When solid Os(C10H16)(cod) (C10H16 has SMILES C=C[CH-]CCC(C)=C([CH2-])C) (molecular crystal, space group Pbca, 8 formula units per primitive cell, hypothetical packing copied from the Ru analogue) is calculated with rev-vdW-DF2, the average osmium–carbon bond length is 2.228 Å, the closest intermolecular C···H contact is 2.66 Å, the shortest intermolecular H···H distance is 2.13 Å and the shortest intermolecular C···C distance is 3.51 Å.
When solid Os(C18H30)(cod) (C18H30 has SMILES CCc1c(CC)c(CC)c(CC)c(CC)c1CC) (molecular crystal, space group P-1, 2 formula units per primitive cell, hypothetical packing copied from the Ru analogue) is calculated with rev-vdW-DF2, the average osmium–carbon bond length is 2.222 Å, the shortest intermolecular H···H distance is 2.07 Å, the closest intermolecular C···H contact is 2.75 Å and the shortest intermolecular C···C distance is 3.55 Å.